{"formula": "In-Ga-Zn oxide (amorphous, 5:1:6 metal atomic ratio)", "case": "O atom (bonded to 2 In, 1 Ga and 1 Zn; 2.88 Å from the defect) at an O vacancy holding one H (charge +1; as H on metal; the missing O was bonded to 3 In; nearest metals In at 2.1 Å, In at 2.3 Å, In at 2.6 Å, In at 2.9 Å and In at 3.3 Å)", "xc": "LAK on r2SCAN geometries", "remark": "such values missed their lab check; a learned potential made the glass", "¹⁷O quadrupole coupling constant (C_Q) [MHz]": -2.72}